Within DFT-PBEsol, a neutral C interstitial in NbW3Al2N6 [P1] (36-atom cell) (remark: doubtful: it relaxed to a cell whose proportions differ from the given one's by over 8%) is found to have an average DOS within approximately ±0.4 eV of the Fermi level of 0.312 states/eV per atom.

Within DFT-r2SCAN, Hg substituting for Ga in RuCoGaGe [F-43m] (1 in 8) is found to have an average DOS within approximately ±0.4 eV of the Fermi level of 0.452 states/eV per atom.